HSEsol gives RuO2 (ruthenium dioxide) (space group Pa-3) a calculated E_g^dir of 1.25 eV. When BaGa2Si2O8 (phase not stated) is measured, the static permittivity is 7.6 (ceramic, at microwave frequency). r2SCAN+D3 predicts that BaGa2Si2O8 (space group C2/c) has a static dielectric constant κ of 7.9. BLYP predicts that cubic Laves phase ZrCr2 has a spin magnetic moment of Cr of 0.00 μB. When ZnO (P63mc) is measured, the electronic permittivity is 3.7 (wurtzite, 298 K). r2SCAN with independent particles and G0W0's gap predicts that wurtzite zinc oxide (on the r2SCAN structure) has a high-frequency dielectric constant ε_∞ of 3.66.